Q: What does r2SCAN+rVV10 give for the band of the bend of OH bonded to Si (one mode per cell) at the reacting site after the step O-H* + GaMe3 → O-GaMe2* + CH4 on (101) surface of α-cristobalite SiO2 with 4.9 Q³ silanols/nm² (1.6 nm² supercell) (remark: the product may have lower forms)?
A: The contribution of the assigned motion to the band is 78 %.